First-principles data

formula  space group  case  method  remark  result
Ba2OsInO6  Fm-3m  Sr substituting for Ba, 1 in 8  r2SCAN+rVV10  not the ground state  substitution energy 0.24 eV
MoSeTe  -  P on the Te site in a sheet, 1 in 12  r2SCAN+D3(BJ)  -  computed widest gap in the density of states around E_F 0.820 eV; computed occupied-unoccupied gap 0.314 eV